Relaxed structures from a DFT study of an Al vacancy near the interface of pseudomorphic Al0.25Ga0.75N on GaN(0001)

They can include metastable forms and reference structures, such as a clean host or a free molecule. Learned potentials proposed many of the starting structures, and made any amorphous part.

A periodic cell (Al39Ga280N320, charge -3), relaxed in HSE06:
639
Lattice="12.7344 11.0283 0 -12.7344 11.0283 0 0 0 25.7721" pbc="T T T"
N -9.552 12.867 0.615
N -0.011 1.845 0.719
N -4.78 4.593 0.718
N -1.596 4.597 0.716
N 1.58 4.601 0.719
N 4.785 4.601 0.719
N -6.368 7.348 0.672
N -3.186 7.355 0.716
N -0.004 7.357 0.671
N 3.182 7.357 0.714
N 6.368 7.356 0.671
N -11.143 10.098 0.719
N -7.961 10.098 0.719
N -4.774 10.107 0.714
N -1.595 10.11 0.717
N 1.593 10.11 0.716
N 4.772 10.11 0.716
N 7.96 10.109 0.717
N 11.138 10.107 0.714
N -6.359 12.873 0.719
N -3.181 12.867 0.672
N 0.001 12.868 0.718
N 3.182 12.866 0.673
N 6.364 12.868 0.718
N 9.546 12.867 0.673
N -4.774 15.625 0.716
N -1.589 15.621 0.718
N 1.589 15.619 0.718
N 4.776 15.62 0.718
N -3.184 18.384 0.716
N -0.002 18.376 0.672
N 3.182 18.377 0.716
Ga -3.184 3.671 1.332
Ga -0.002 3.677 1.341
Ga 3.182 3.659 1.294
Ga -4.781 6.435 1.333
Ga -1.589 6.436 1.331
Ga 1.586 6.436 1.33
Ga 4.779 6.436 1.33
Ga -9.552 9.189 1.342
Ga -6.369 9.185 1.33
Ga -3.187 9.191 1.345
Ga -0.002 9.185 1.333
Ga 3.182 9.188 1.346
Ga 6.367 9.185 1.333
Ga 9.552 9.191 1.345
Ga 1.595 11.949 1.336
Ga 4.769 11.949 1.336
Ga -11.128 11.957 1.294
Ga -7.976 11.957 1.294
Ga -4.773 11.95 1.33
Ga -1.598 11.95 1.334
Ga 7.963 11.95 1.334
Ga 11.138 11.95 1.33
Ga -6.368 14.705 1.341
Ga -3.186 14.699 1.332
Ga -0.001 14.704 1.349
Ga 3.182 14.699 1.336
Ga 6.366 14.704 1.349
Ga -4.781 17.465 1.331
Ga -1.588 17.464 1.333
Ga 1.586 17.464 1.333
Ga 4.779 17.464 1.333
Ga 0 20.214 1.33
N -3.186 3.674 3.295
N -0.004 3.678 3.301
N 3.182 3.673 3.274
N -4.778 6.433 3.295
N -1.592 6.435 3.294
N 1.589 6.438 3.293
N 4.776 6.438 3.293
N -9.552 9.187 3.301
N -6.366 9.186 3.294
N -3.184 9.19 3.302
N -0.001 9.19 3.295
N 3.182 9.192 3.303
N 6.366 9.19 3.295
N 9.548 9.19 3.302
N -11.141 11.949 3.275
N -7.963 11.949 3.275
N -4.772 11.947 3.294
N -1.594 11.949 3.296
N 1.593 11.949 3.297
N 4.772 11.949 3.297
N 7.958 11.949 3.296
N 11.137 11.947 3.294
N -6.366 14.706 3.301
N -3.184 14.702 3.295
N -0.001 14.704 3.305
N 3.182 14.701 3.297
N 6.366 14.704 3.304
N -4.778 17.464 3.294
N -1.591 17.462 3.295
N 1.588 17.461 3.295
N 4.776 17.461 3.295
N -0.004 20.215 3.294
Ga 0.003 1.835 3.914
Ga -4.775 4.596 3.929
Ga -1.593 4.596 3.926
Ga 1.595 4.593 3.914
Ga 4.769 4.593 3.914
Ga -6.368 7.353 3.93
Ga -3.185 7.351 3.927
Ga -0.001 7.352 3.93
Ga 3.182 7.351 3.926
Ga 6.365 7.352 3.93
Ga -11.144 10.114 3.914
Ga -7.96 10.114 3.914
Ga -4.778 10.11 3.926
Ga -1.592 10.11 3.928
Ga 1.59 10.109 3.929
Ga 4.775 10.109 3.929
Ga 7.957 10.11 3.928
Ga 11.142 10.11 3.926
Ga -9.552 12.867 3.911
Ga -6.373 12.864 3.914
Ga -3.186 12.866 3.931
Ga -0.001 12.865 3.93
Ga 3.182 12.866 3.935
Ga 6.366 12.865 3.93
Ga 9.551 12.866 3.93
Ga -4.777 15.624 3.926
Ga -1.594 15.624 3.929
Ga 1.591 15.624 3.93
Ga 4.773 15.624 3.93
Ga -3.185 18.38 3.927
Ga -0.001 18.381 3.93
Ga 3.182 18.38 3.926
N -0.001 1.837 5.877
N -4.777 4.595 5.887
N -1.594 4.596 5.885
N 1.591 4.596 5.877
N 4.773 4.596 5.877
N -6.368 7.351 5.887
N -3.185 7.352 5.886
N -0.002 7.353 5.887
N 3.182 7.353 5.885
N 6.367 7.353 5.887
N -11.145 10.11 5.877
N -7.959 10.11 5.877
N -4.776 10.109 5.885
N -1.592 10.11 5.887
N 1.59 10.11 5.888
N 4.774 10.11 5.888
N 7.957 10.11 5.887
N 11.141 10.109 5.885
N -9.552 12.867 5.874
N -6.368 12.866 5.877
N -3.184 12.867 5.888
N -0.001 12.866 5.889
N 3.182 12.866 5.891
N 6.366 12.866 5.889
N 9.549 12.867 5.888
N -4.775 15.624 5.885
N -1.593 15.624 5.887
N 1.591 15.623 5.888
N 4.774 15.623 5.888
N -3.184 18.38 5.886
N -0.001 18.38 5.887
N 3.182 18.379 5.885
Ga -3.184 3.677 6.522
Ga 0.001 3.675 6.514
Ga 3.182 3.675 6.512
Ga -4.776 6.434 6.523
Ga -1.593 6.433 6.521
Ga 1.591 6.431 6.518
Ga 4.774 6.431 6.518
Ga -9.552 9.193 6.514
Ga -6.37 9.192 6.518
Ga -3.185 9.19 6.522
Ga -0.002 9.19 6.524
Ga 3.182 9.19 6.523
Ga 6.366 9.19 6.524
Ga 9.55 9.19 6.522
Ga -11.143 11.948 6.512
Ga -7.961 11.948 6.512
Ga -4.779 11.948 6.518
Ga -1.593 11.947 6.524
Ga 1.59 11.947 6.526
Ga 4.775 11.947 6.526
Ga 7.958 11.947 6.524
Ga 11.144 11.948 6.518
Ga -6.37 14.704 6.514
Ga -3.185 14.705 6.522
Ga -0.002 14.704 6.524
Ga 3.182 14.705 6.525
Ga 6.366 14.704 6.524
Ga -4.776 17.461 6.521
Ga -1.593 17.462 6.523
Ga 1.591 17.462 6.522
Ga 4.774 17.462 6.522
Ga 0 20.22 6.518
N -3.186 3.676 8.476
N -0.001 3.677 8.472
N 3.182 3.677 8.466
N -4.776 6.433 8.477
N -1.594 6.434 8.476
N 1.591 6.434 8.472
N 4.774 6.434 8.472
N -9.552 9.19 8.472
N -6.368 9.19 8.472
N -3.184 9.19 8.479
N -0.001 9.191 8.478
N 3.182 9.191 8.48
N 6.366 9.191 8.478
N 9.549 9.19 8.479
N -11.144 11.947 8.466
N -7.96 11.947 8.466
N -4.777 11.947 8.472
N -1.592 11.947 8.478
N 1.59 11.947 8.48
N 4.774 11.947 8.48
N 7.957 11.947 8.478
N 11.141 11.947 8.472
N -6.368 14.705 8.472
N -3.184 14.705 8.476
N -0.001 14.704 8.482
N 3.182 14.704 8.48
N 6.366 14.704 8.482
N -4.776 17.462 8.476
N -1.593 17.461 8.477
N 1.59 17.46 8.476
N 4.774 17.46 8.476
N -0.001 20.218 8.472
Ga 0 1.837 9.111
Ga -4.775 4.596 9.119
Ga -1.593 4.596 9.114
Ga 1.593 4.595 9.112
Ga 4.772 4.595 9.112
Ga 3.182 7.349 9.116
Ga -6.368 7.354 9.114
Ga -3.185 7.351 9.119
Ga -0.001 7.351 9.114
Ga 6.365 7.351 9.114
Ga -11.145 10.112 9.111
Ga -7.959 10.112 9.111
Ga -4.779 10.111 9.115
Ga -1.593 10.109 9.119
Ga 1.589 10.109 9.12
Ga 4.775 10.109 9.12
Ga 7.957 10.11 9.119
Ga 11.143 10.111 9.115
Ga -9.552 12.867 9.107
Ga -6.37 12.865 9.111
Ga -3.186 12.866 9.114
Ga -0.002 12.865 9.12
Ga 3.182 12.866 9.118
Ga 6.367 12.865 9.12
Ga 9.551 12.866 9.114
Ga -4.777 15.624 9.114
Ga -1.595 15.624 9.119
Ga 1.591 15.625 9.12
Ga 4.773 15.625 9.12
Ga -3.185 18.379 9.119
Ga -0.001 18.382 9.114
Ga 3.182 18.381 9.114
N -0.001 1.835 11.061
N -4.775 4.597 11.072
N -1.597 4.598 11.066
N 1.593 4.597 11.061
N 4.771 4.597 11.061
N 3.182 7.35 11.067
N -6.369 7.352 11.064
N -3.185 7.35 11.072
N -0.002 7.353 11.064
N 6.367 7.353 11.064
N -11.147 10.111 11.061
N -7.957 10.111 11.061
N -4.779 10.111 11.066
N -1.591 10.111 11.073
N 1.588 10.11 11.074
N 4.777 10.11 11.074
N 7.956 10.111 11.073
N 11.143 10.111 11.066
N -9.552 12.867 11.052
N -6.368 12.863 11.061
N -3.185 12.867 11.064
N -0.001 12.863 11.074
N 3.182 12.866 11.07
N 6.366 12.863 11.074
N 9.549 12.867 11.064
N -4.773 15.626 11.065
N -1.595 15.625 11.072
N 1.593 15.624 11.073
N 4.772 15.624 11.073
N -3.184 18.378 11.072
N -0.001 18.38 11.064
N 3.182 18.376 11.066
Ga -3.183 3.674 11.716
Ga 0 3.676 11.698
Ga 3.182 3.671 11.713
Ga -4.779 6.436 11.717
Ga -1.591 6.434 11.716
Ga 1.589 6.432 11.715
Ga 4.775 6.432 11.715
Ga -9.552 9.192 11.697
Ga -6.37 9.191 11.714
Ga -3.188 9.191 11.707
Ga -0.003 9.186 11.718
Ga 3.182 9.186 11.707
Ga 6.367 9.186 11.718
Ga 9.553 9.191 11.707
Ga -4.778 11.949 11.714
Ga -1.598 11.948 11.717
Ga 1.592 11.947 11.719
Ga 4.773 11.947 11.719
Ga 7.962 11.948 11.717
Ga 11.143 11.949 11.714
Ga -11.139 11.95 11.713
Ga -7.965 11.95 11.713
Ga -6.37 14.704 11.698
Ga -3.187 14.702 11.716
Ga -0.002 14.705 11.706
Ga 3.182 14.703 11.718
Ga 6.367 14.705 11.706
Ga -4.779 17.462 11.716
Ga -1.59 17.464 11.717
Ga 1.589 17.465 11.716
Ga 4.776 17.465 11.716
Ga 0 20.219 11.714
N -0.004 3.679 13.631
N -9.552 9.187 13.63
N -3.187 9.191 13.649
N 9.552 9.191 13.649
N -6.365 14.707 13.631
N -0.001 14.704 13.649
N 6.366 14.704 13.649
N -3.185 3.641 13.67
N 3.182 3.641 13.658
N -4.807 6.45 13.672
N -1.564 6.452 13.67
N 1.56 6.453 13.664
N 4.805 6.453 13.664
N -6.367 9.155 13.663
N -0.003 9.156 13.673
N 3.182 9.188 13.65
N 6.367 9.156 13.673
N -11.113 11.966 13.658
N -7.991 11.966 13.658
N -4.745 11.964 13.663
N -1.624 11.965 13.672
N 1.621 11.963 13.674
N 4.744 11.963 13.674
N 7.988 11.965 13.672
N 11.11 11.964 13.663
N -3.184 14.67 13.67
N 3.182 14.669 13.674
N -4.805 17.48 13.67
N -1.562 17.478 13.672
N 1.56 17.478 13.67
N 4.804 17.478 13.67
N -0.002 20.183 13.663
Ga 0.004 1.843 14.297
Ga -4.776 4.594 14.298
Ga -1.586 4.592 14.297
Ga 1.589 4.589 14.297
Ga 4.776 4.589 14.297
Al 0.001 7.349 14.284
Ga 3.182 7.346 14.303
Al 6.364 7.349 14.284
Al -6.37 7.357 14.283
Ga -3.185 7.355 14.298
Ga -11.138 10.112 14.297
Ga -7.966 10.112 14.297
Ga -4.782 10.112 14.302
Ga -1.598 10.108 14.298
Ga 1.592 10.104 14.298
Ga 4.773 10.104 14.298
Ga 7.963 10.108 14.298
Ga 11.147 10.112 14.302
Al -9.552 12.867 14.298
Ga -6.373 12.871 14.297
Al -3.191 12.866 14.283
Ga -0.003 12.868 14.297
Al 3.182 12.865 14.282
Ga 6.368 12.868 14.297
Al 9.555 12.866 14.283
Ga -4.784 15.62 14.297
Ga -1.594 15.623 14.298
Ga 1.588 15.625 14.297
Ga 4.777 15.625 14.297
Ga -3.184 18.383 14.299
Al 0 18.385 14.283
Ga 3.182 18.39 14.297
N -0.011 1.888 16.223
N -4.81 4.576 16.248
N -1.571 4.583 16.245
N 1.543 4.581 16.223
N 4.821 4.581 16.223
N -6.369 7.349 16.17
N -3.189 7.39 16.249
N -0.004 7.355 16.171
N 3.182 7.383 16.249
N 6.369 7.355 16.171
N -11.107 10.076 16.223
N -7.997 10.076 16.223
N -4.752 10.095 16.248
N -1.627 10.093 16.249
N 1.621 10.09 16.25
N 4.744 10.09 16.25
N 7.991 10.093 16.249
N 11.117 10.095 16.249
N -9.552 12.867 16.168
N -6.358 12.916 16.223
N -3.183 12.867 16.17
N 0 12.9 16.248
N 3.182 12.864 16.173
N 6.364 12.9 16.249
N 9.548 12.867 16.17
N -4.799 15.612 16.245
N -1.56 15.605 16.248
N 1.561 15.602 16.248
N 4.804 15.602 16.248
N -3.181 18.418 16.249
N -0.001 18.378 16.171
N 3.182 18.406 16.245
Ga -3.182 3.666 16.857
Al 0.004 3.674 16.852
Ga 3.182 3.656 16.913
Ga -4.789 6.44 16.857
Ga -1.586 6.438 16.859
Ga 1.584 6.417 16.873
Ga 4.781 6.417 16.873
Al -9.552 9.197 16.852
Ga -6.387 9.194 16.872
Al -3.195 9.195 16.855
Ga -0.005 9.177 16.858
Al 3.182 9.179 16.855
Ga 6.37 9.177 16.858
Al 9.56 9.195 16.855
Ga 1.597 11.948 16.856
Ga 4.767 11.948 16.856
Ga -11.125 11.959 16.913
Ga -7.979 11.959 16.913
Ga -4.79 11.961 16.873
Ga -1.607 11.954 16.857
Ga 7.972 11.954 16.857
Ga 11.155 11.961 16.872
Al -6.374 14.702 16.852
Ga -3.188 14.694 16.858
Al -0.001 14.703 16.852
Ga 3.182 14.695 16.855
Al 6.366 14.704 16.852
Ga -4.784 17.467 16.859
Ga -1.581 17.468 16.857
Ga 1.583 17.47 16.857
Ga 4.782 17.47 16.857
Ga 0.017 20.222 16.872
N -0.016 3.686 18.738
N 3.182 3.901 18.742
N -9.552 9.172 18.738
N -3.185 9.191 18.744
N 3.182 9.196 18.744
N 9.55 9.19 18.744
N -11.335 11.837 18.743
N -7.769 11.837 18.743
N -6.354 14.714 18.738
N 0.003 14.701 18.743
N 6.362 14.701 18.743
N -3.192 3.641 18.812
N -4.806 6.435 18.812
N -1.571 6.459 18.813
N 1.526 6.502 18.814
N 4.839 6.502 18.814
N -6.345 9.101 18.814
N -0.013 9.171 18.813
N 6.377 9.171 18.813
N -4.688 11.969 18.814
N -1.609 11.973 18.812
N 1.627 11.965 18.811
N 4.738 11.965 18.811
N 7.973 11.973 18.812
N 11.053 11.969 18.814
N -3.178 14.669 18.812
N 3.182 14.66 18.811
N -4.799 17.487 18.813
N -1.564 17.463 18.812
N 1.559 17.467 18.813
N 4.805 17.467 18.813
N -0.024 20.129 18.814
Ga 0.021 1.834 19.405
Ga -4.781 4.585 19.416
Ga -1.577 4.588 19.413
Ga 1.605 4.581 19.405
Ga 4.76 4.581 19.405
Al -6.364 7.338 19.416
Ga 3.182 7.34 19.401
Ga -3.191 7.363 19.413
Al -0.013 7.366 19.415
Al 6.377 7.366 19.415
Ga -11.137 10.131 19.405
Ga -7.967 10.13 19.405
Ga -4.79 10.116 19.402
Ga -1.61 10.113 19.414
Ga 1.597 10.1 19.413
Ga 4.768 10.1 19.413
Ga 7.975 10.113 19.414
Ga 11.155 10.116 19.402
Ga -6.39 12.862 19.405
Al -3.173 12.868 19.416
Ga 0.006 12.873 19.416
Al 3.182 12.863 19.414
Ga 6.359 12.873 19.416
Al 9.537 12.869 19.416
Ga -4.793 15.616 19.413
Ga -1.589 15.614 19.416
Ga 1.586 15.618 19.415
Ga 4.779 15.618 19.415
Ga -3.178 18.391 19.413
Al -0.006 18.366 19.416
Ga 3.182 18.399 19.413
N -6.366 7.338 21.309
N -0.011 7.364 21.309
N 6.376 7.364 21.309
N -3.172 12.869 21.31
N 3.182 12.865 21.306
N 9.537 12.869 21.31
N -0.003 18.366 21.31
N -0.022 1.881 21.378
N -4.812 4.572 21.378
N -1.567 4.581 21.378
N 1.543 4.594 21.377
N 4.821 4.594 21.377
N -3.189 7.39 21.376
N 3.182 7.394 21.371
N -11.117 10.07 21.378
N -7.987 10.07 21.378
N -4.744 10.09 21.372
N -1.628 10.095 21.377
N 1.622 10.092 21.375
N 4.742 10.092 21.375
N 7.992 10.095 21.377
N 11.109 10.089 21.372
N -6.348 12.909 21.377
N 0.004 12.903 21.377
N 6.361 12.903 21.377
N -4.802 15.609 21.378
N -1.558 15.601 21.378
N 1.56 15.599 21.377
N 4.805 15.599 21.377
N -3.181 18.418 21.376
N 3.182 18.409 21.378
N -9.552 12.867 21.647
Ga 3.182 3.656 21.934
Ga -11.125 11.958 21.935
Ga -7.979 11.958 21.934
Ga -3.181 3.667 21.973
Al 0.007 3.672 21.968
Ga -4.784 6.435 21.974
Ga -1.587 6.437 21.971
Ga 1.581 6.433 21.963
Ga 4.784 6.433 21.963
Al -9.552 9.2 21.968
Ga -6.375 9.183 21.964
Al -3.192 9.193 21.971
Ga -0.006 9.184 21.974
Al 3.182 9.185 21.97
Ga 6.37 9.184 21.974
Al 9.556 9.193 21.971
Ga 1.599 11.949 21.974
Ga 4.766 11.949 21.974
Ga -4.775 11.956 21.964
Ga -1.601 11.954 21.976
Ga 7.965 11.954 21.975
Ga 11.14 11.955 21.964
Al -6.377 14.701 21.968
Ga -3.188 14.695 21.973
Al -0.001 14.703 21.977
Ga 3.182 14.694 21.975
Al 6.365 14.703 21.977
Ga -4.783 17.465 21.971
Ga -1.585 17.463 21.974
Ga 1.585 17.467 21.973
Ga 4.78 17.467 21.973
Ga 0.006 20.211 21.964
N -3.187 3.637 23.937
N -0.005 3.679 23.875
N -4.809 6.447 23.937
N -1.561 6.456 23.936
N 1.55 6.469 23.933
N 4.814 6.469 23.933
N -6.359 9.137 23.933
N -9.552 9.184 23.875
N -3.182 9.189 23.871
N -0.003 9.158 23.936
N 3.182 9.196 23.87
N 6.368 9.158 23.936
N 9.547 9.19 23.871
N -4.727 11.965 23.934
N -1.621 11.969 23.938
N 1.627 11.968 23.936
N 4.738 11.968 23.936
N 7.986 11.969 23.937
N 11.092 11.965 23.933
N -6.364 14.707 23.875
N -3.182 14.665 23.937
N 0 14.703 23.874
N 3.182 14.662 23.936
N 6.365 14.703 23.874
N -4.809 17.484 23.936
N -1.561 17.476 23.937
N 1.556 17.476 23.937
N 4.809 17.476 23.937
N -0.01 20.166 23.934
N 3.182 3.693 23.956
N -11.158 11.939 23.957
N -7.946 11.939 23.957
Al -9.552 12.867 24.397
Ga -0.005 1.837 24.524
Ga -4.779 4.591 24.531
Ga -1.584 4.591 24.526
Ga 1.589 4.6 24.523
Ga 4.775 4.6 24.523
Al -6.366 7.35 24.538
Ga -3.185 7.357 24.528
Al -0.002 7.356 24.537
Ga 3.182 7.355 24.522
Al 6.367 7.356 24.537
Ga -11.147 10.106 24.524
Ga -7.957 10.106 24.524
Ga -4.775 10.108 24.523
Ga -1.6 10.108 24.529
Ga 1.595 10.106 24.529
Ga 4.769 10.106 24.529
Ga 7.964 10.108 24.529
Ga 11.14 10.108 24.523
Ga -6.365 12.866 24.524
Al -3.184 12.865 24.539
Ga 0 12.871 24.532
Al 3.182 12.866 24.542
Ga 6.364 12.871 24.532
Al 9.548 12.865 24.539
Ga -4.785 15.62 24.526
Ga -1.591 15.619 24.531
Ga 1.587 15.621 24.531
Ga 4.778 15.621 24.531
Ga -3.185 18.386 24.528
Al -0.003 18.378 24.538
Ga 3.182 18.39 24.527
